Computed values

With r2SCAN with spin–orbit coupling + Boltzmann transport with a constant mean free path, we obtain for LaPt4In [F-43m] (r2SCAN structure) (remark: not checked against measurements) a transverse orbital magnetoresistance Δρ/ρ (averaged over three axes, with field times mean free path at 100 T nm) of 1.7 %, a transverse orbital magnetoresistance Δρ/ρ (averaged over three axes, with field times mean free path at 1000 T nm) of 51 %, a longitudinal orbital magnetoresistance Δρ/ρ (averaged over three axes, with field times mean free path at 100 T nm) of 0.90 % and a longitudinal orbital magnetoresistance Δρ/ρ (averaged over three axes, with field times mean free path at 1000 T nm) of 29 %. With PBE0-D3(BJ)//ωB97X-D3(BJ), we obtain for the gas-phase dissociation Al(NEtMe2) → Al + NEtMe2 (remark: not checked against measurements) a bond dissociation energy at 0 K of 0.74 eV. Calculations on an O atom (bonded to 2 In and 2 Zn; 3.58 Å from the defect) at an O vacancy holding one H (charge -1; as H on metal; the missing O was bonded to 1 Ga and 2 Zn; nearest metals Ga at 1.8 Å, Zn at 2.0 Å, Zn at 2.7 Å, Ga at 3.0 Å and Ga at 3.3 Å) in amorphous InGaZnO4 (cooled at 3 K/ps) with r2SCAN (remark: not checked against measurements; a learned potential made the glass; metals trap two of the electrons, and in HSE06 such forms are almost never as stable as charge +1; includes a lasting rearrangement of the glass; without the cell's charged background, about 0.2 eV higher per unit of positive charge; with the core hole its sign may differ) yield an initial-state O 1s binding-energy shift (relative to its element's mean in the defect-free film) of -0.29 eV and an initial-state O 1s binding-energy shift (relative to the same atom without the defect) of -0.44 eV. Calculations on an Mo(100) substrate with a pseudomorphic Ni coating (overlayer coverage Θ = 1 monolayer) with r2SCAN+rVV10 (remark: the slab's magnetism may be an artefact) yield a work function of 5.04 eV, a shortest distance from the first layer to substrate Mo of 2.51 Å, a Bader charge per atom of the first layer of -0.41 e, a magnitude of the top layer's Hirshfeld spin moment per atom of 0.62 μB and a top layer's d-band centre relative to the Fermi level of -1.73 eV. Calculations on SiCl3N(CH3)2 adsorbed on Ru/Si-terminated CsCl-type RuSi(110) with r2SCAN+rVV10//rev-vdW-DF2 (remark: the same calculation in rev-vdW-DF2 missed its lab check on binding energies) yield a harmonic free energy of adsorption at 10 Pa (200 °C) of 0.44 eV, a harmonic free energy of adsorption at 10 Pa (300 °C) of 0.71 eV and a harmonic free energy of adsorption at 10 Pa (400 °C) of 0.97 eV. With harmonic transition-state theory on optB88-vdW//rev-vdW-DF2, we obtain for the reaction CH3CHCH(a) → CH2CHCH(a) + H(a) on δ-Ni2Si(100), Ni termination, b < a < c axis convention (remark: the same calculation in rev-vdW-DF2 missed its lab check on barriers) a log10 of the forward rate constant in s⁻¹ (200 °C) of 3.5, a log10 of the forward rate constant in s⁻¹ (300 °C) of 5.0, a log10 of the forward rate constant in s⁻¹ (400 °C) of 6.1 and a log10 of the backward rate constant in s⁻¹ (300 °C, per site at unit coverages) of 8.5. Calculations on an In atom (bonded to 6 O; to 5 O without the defect; 3.98 Å from the defect) at interstitial H (charge +1; as a hydroxyl; nearest metals In at 2.4 Å, In at 2.5 Å, In at 2.6 Å, In at 2.8 Å and In at 3.3 Å) in amorphous ternary oxide containing indium and zinc in a mole ratio of 5 to 1 with r2SCAN (remark: not checked against measurements; a learned potential made the glass; without the cell's charged background, about 0.2 eV higher per unit of positive charge; with the core hole its sign may differ) yield an initial-state In 1s binding-energy shift (relative to its element's mean in the defect-free film) of 0.21 eV and an initial-state In 1s binding-energy shift (relative to the same atom without the defect) of -0.04 eV. Calculations on the reaction BuSH → SBu* + H* (by S-H scission, opening one of the surface's Si-N bonds; BuSH = butanethiol) on β-Si3N4(0001) functionalized with Si-H (6.0 nm⁻²) and NH (6.0 nm⁻²) (1.50 nm² of surface per supercell) with r2SCAN+rVV10 yield a H-N distance at the transition state (a bond that the reaction forms) of 1.03 Å, a S-Si distance at the transition state (a bond that the reaction forms) of 2.41 Å, a S-H distance at the transition state (a bond that the reaction breaks) of 2.08 Å, a N-Si distance at the transition state (a bond that the reaction breaks) of 1.98 Å and a lower bound on the transition state's imaginary frequency of 103 cm-1. Calculations on antipolar orthorhombic Pbca Hf0.5Zr0.5O2 with a calcium cation fraction of 3.12% and a compensating oxygen-vacancy concentration of 1.56% of O sites (lattice-matched to the polar phase's (001) plane under -1% biaxial strain, own minimum-energy orientation, cation disorder from a single Zr16Hf15CaO63 SQS) with HSE06 on r2SCAN+rVV10 geometries (remark: not checked against measurements) yield a computed band gap (counting any defect levels) of 5.42 eV. With RPBE on r2SCAN geometries, we obtain for substitutional Al on the W site in amorphous W4N (mean across local environments, one per site) (remark: not checked against measurements; a learned potential made the glass; sites were chosen for an easy hop of the host's atom) a binding energy to a neighbouring W vacancy (positive if they attract) of 0.19 eV, a barrier to hop into a neighbouring W vacancy of 0.36 eV and an activation energy of the vacancy hop relative to W's own (barrier difference less binding) of -0.63 eV. With ωB97M-V//ωB97X-D3(BJ), we obtain for the gas-phase dissociation ZnMe(SiCl3)⁻ → ZnMe⁻ + SiCl3 (remark: not checked against measurements) a dissociation energy at 0 K of 3.01 eV. Calculations on the etch step (*Si)SiBr3 → *SiBr + SiBr2(g) (SiBr2 leaving; once the site has reacted with 2 HBr) on Si(100)-2×1 with the dangling bond of every dimer atom saturated by one H (simulation box with 1.18 nm² in-plane area) with HSE06-D3(BJ)//r2SCAN+rVV10 with a ωB97M-V cluster correction (remark: r2SCAN+rVV10 missed its lab check on barriers; the saddle may be that of another motion) yield an activation barrier of 1.25 eV and an overall barrier (largest rise from any state to a later one, desorption included) of 1.68 eV. Calculations on the 36 Zn atoms in a-InGaZnO (In:Ga:Zn = 2:1:3) (melt-quench model no. 1, without defects) with HSE06 on r2SCAN geometries (remark: such values missed their lab check; a learned potential made the glass) yield a mean size of the quadrupole coupling C_Q of ⁶⁷Zn (over all) of 23.7 MHz, a mean size of the quadrupole coupling C_Q of ⁶⁷Zn (over the 30 bonded to 4 O) of 22.0 MHz and a mean size of the quadrupole coupling C_Q of ⁶⁷Zn (over the 4 bonded to 5 O) of 23.1 MHz. Calculations on CO/Rh(211) (slab area 1.07 × 10⁻¹⁴ cm² per cell) with optB88-vdW//rev-vdW-DF2 (remark: a forced packing, past saturation) yield a mean adsorption energy per adsorbate (negative if bound) (16.9 per nm²) of -1.21 eV. Calculations on BMe3 adsorbed on hydroxylated monoclinic HfO2(-111), with 2.3 terminal OH and 2.3 bridging OH per nm² (molecular adsorption, coverage 0.76 nm⁻²) with r2SCAN+rVV10 (remark: not checked against measurements) yield an adsorption energy (negative if bound) of -0.94 eV. With scalar-relativistic r2SCAN, we obtain for an isolated Ca⁰–Sc⁰ atom pair (lowest unrestricted SCF solution located) a net number of unpaired spins (1.1 Å apart) of 3, a net number of unpaired spins (1.2 Å apart) of 3, a net number of unpaired spins (1.3 Å apart) of 3, a net number of unpaired spins (1.4 Å apart) of 3, a net number of unpaired spins (1.5 Å apart) of 3 and a net number of unpaired spins (1.6 Å apart) of 3.